DFT results

We ran PBEsol on BaVNiAsP (C2221, no. 20) and found that its E_form is -0.84 eV/atom.
We ran r²SCAN+SOC on In2BiTe (Cmcm, no. 63) (remark: doubtful: it includes the strain energy of another functional's geometry) and found that its E_form is -0.17 eV/atom.
We ran MS-PBEl on HfTiVS4Te2 (Cm, no. 8) (remark: doubtful: it includes the strain energy of another functional's geometry) and found that its E_form is -1.02 eV/atom.
We ran MS-PBEl on Fe3Pt2Pd (P4/mmm, no. 123) (remark: doubtful: it includes the strain energy of another functional's geometry) and found that its E_form is -0.27 eV/atom.
We ran rVV10 on Lu2PbCl2 (R-3m, no. 166) and found that its E_form is -1.32 eV/atom.
When ZrSe5 (Cmcm, no. 63) is calculated with SevenNet-l3i5+D3(BJ) (machine-learned potential), the E_form is -0.64 eV/atom.
We ran PET-MAD-S 1.6+D3(BJ) (machine-learned potential) on Mg2Al2S3Te2 (P-3m1, no. 164) and found that its E_form is -1.22 eV/atom.
We ran SCAN+rVV10 on IrCo4 (I4/m, no. 87) (remark: doubtful: it includes the strain energy of another functional's geometry) and found that its E_form is -0.04 eV/atom.
When InGaAl2P2SbAs (Cm, no. 8) is calculated with PBEsol, the E_form is -0.25 eV/atom.
We ran r²SCAN-L on V3W3Mo2 (Immm, no. 71) (remark: doubtful: it includes the strain energy of another functional's geometry) and found that its E_form is -0.09 eV/atom.
We ran PBEsol on LiCd3Ti4Al4Ga4 (Fmm2, no. 42) and found that its E_form is -0.29 eV/atom.
When zinc perrhenate (P-3m1, no. 164) is calculated with LDA (remark: doubtful: it includes the strain energy of another functional's geometry), the E_form is -1.91 eV/atom.
When MnB3 (C2/m, no. 12) is calculated with r2SCAN, the E_form is -0.17 eV/atom.
When BaSrPtGe (R3m, no. 160) is calculated with SevenNet-l3i5 (machine-learned potential), the E_form is -0.81 eV/atom.
When a two-dimensional crystal of BiSbSe3 (Pmn21, no. 31) (1-layer-thick film) is calculated with SG4 (remark: doubtful: it includes the strain energy of another functional's geometry), the E_form is -0.26 eV/atom.
We ran PBEsol on SrLaPd2As2 (P-3m1, no. 164) and found that its E_form is -1.13 eV/atom.
When Sn2Ge5C (Pm, no. 6) is calculated with r2SCAN, the E_form is 0.35 eV/atom.
We ran r2SCAN on RhNiCu2 (I-4m2, no. 119) and found that its E_form is 0.05 eV/atom.
We ran MACE-MPA-0 (machine-learned potential) on In4GaScN6 (Pmm2, no. 25) and found that its E_form is -0.30 eV/atom.
When Ba3SrSe3Te (Immm, no. 71) is calculated with PBEsol, the E_form is -1.95 eV/atom.
When InAlO3 (R3c, no. 161) is calculated with PBEsol+D3(BJ) (remark: doubtful: it includes the strain energy of another functional's geometry), the E_form is -2.40 eV/atom.
We ran r²SCAN+SOC on Pt4PdCu4 (I4/mmm, no. 139) (remark: doubtful: it includes the strain energy of another functional's geometry) and found that its E_form is -0.10 eV/atom.
We ran HSE06 on AgInSeTe (R3m) (remark: doubtful: it includes the strain energy of another functional's geometry) and found that its E_form is -0.36 eV/atom.
We ran r²SCAN+SOC on IrPdCuGa (F-43m, no. 216) (remark: doubtful: it includes the strain energy of another functional's geometry) and found that its E_form is -0.32 eV/atom.
When Nb2Ni7 (C2/m, no. 12) is calculated with HSE06 (remark: doubtful: it includes the strain energy of another functional's geometry), the E_form is -0.13 eV/atom.
We ran PBEsol on La2Ru2Ir2AsP3 (C2, no. 5) and found that its E_form is -0.98 eV/atom.
When CaSnS2 (P4/nmm, no. 129) is calculated with HSE06, the E_form is -1.33 eV/atom.
We ran rev-vdW-DF2 on In4GaAlSb6 (C2) (remark: doubtful: it includes the strain energy of another functional's geometry) and found that its E_form is 0.04 eV/atom.
When PtCuZn3 (C2/c, no. 15) is calculated with PET-OMat-S (machine-learned potential), the E_form is -0.30 eV/atom.
We ran r²SCAN-L on Hf2S3Te (C2/m, no. 12) (remark: doubtful: it includes the strain energy of another functional's geometry) and found that its E_form is -1.57 eV/atom.
When Zr2Si (P-62m) is calculated with TM, the E_form is -0.84 eV/atom. In experiments on Zr2Si (I4/mcm), the formation enthalpy is -210 kJ/mol (298 K).
We ran BLYP on MgZnGa2Al2O8 (Imm2) (remark: doubtful: it includes the strain energy of another functional's geometry) and found that its E_form is -2.42 eV/atom.